First-principles data

crystal	symmetry	system	theory	remark	result
orthorhombic LiAgGeO3	No. 25	uniaxial [001] strain of -1%	PBE	-	ΔE vs. the undeformed cell 0.167 meV per atom; uniaxial stress (tension positive) -0.221 GPa
tetragonal Hg2SSe	No. 115	+1% (001) biaxial strain, out-of-plane dimension fixed	PBEsol+D3	-	ΔE vs. the undeformed cell 2.548 meV per atom; mean in-plane stress (negative in compression) 1.538 GPa
wurtzite AlP	P63mc	+1% uniaxial strain along [1-100]	PET-OMAD-S (machine-learned potential)	-	ΔE vs. the undeformed cell 0.747 meV per atom; uniaxial stress (tension positive) 1.147 GPa
tetragonal ZrO2	No. 137	uniaxial [001] strain of +2.4%	rigid-ion Morse (force field)	doubtful: this method may have relaxed the cell to another structure than the given one	ΔE vs. the undeformed cell 12.21 meV per atom; uniaxial stress (tension positive) 14.66 GPa
Pd3Ni5	P2/m	+1.5% shear strain between [100] and [010]	MACE-MPA-0 (machine-learned potential)	-	ΔE vs. the undeformed cell 0.834 meV per atom; τ 1.401 GPa
Al2NP	P3m1	+1% biaxial strain in the (0001) plane	PBEsol	-	ΔE vs. the undeformed cell 1.804 meV per atom; mean in-plane stress (negative in compression) 1.956 GPa
PTaO4	Cmmm	+1% uniaxial strain along [010]	PET-OMAD-S (machine-learned potential)	-	ΔE vs. the undeformed cell 1.921 meV per atom; uniaxial stress (tension positive) 6.450 GPa
monoclinic Sn2Si3	No. 12	+3.6% shear deformation between [001] and [010]	GFN1-xTB (tight binding)	-	ΔE vs. the undeformed cell 3.095 meV per atom; τ 1.103 GPa